{"compound": "ordered Na0.25Li0.75BO2", "space_group": "P1", "method": "DFT-PBEsol", "remark": "doubtful: the cell and its end members may not have kept one structure", "formation energy referenced to the P21/c phases of LiBO2 and NaBO2 [meV/atom]": 17.87}